Computed values

formula & space group & theory & calculated band gap [eV] & observed \\
\hline
Tl2CoF6 & C2/m & HSE & 0.28 & - \\
hexagonal AlPO$_{4}$ & P6$_{2}$22 & GW (G0W0@r²SCAN) & 9.46 & AlPO4 (phase not stated): optical gap 8.1 eV \\
C17H19ClN2O3 & C2 & HSE & 3.84 & - \\
monoclinic CaI$_{2}$·2H$_{2}$O & C2/m & HSE & 5.15 & - \\
KNa2VBr6 & R3 & HSE & 2.74 & - \\
triclinic Ta$_{7}$P$_{16}$O$_{56}$ & P$\bar{1}$ & HSE & 0.13 & - \\
rhombohedral CrIn$_{2}$ScO$_{6}$ & R3 & r²SCAN+U & 2.42 & - \\
natrochalcite-type Mo$_{2}$Ni$_{2}$NaO$_{10}$H$_{3}$ & - & HSE & 4.44 & - \\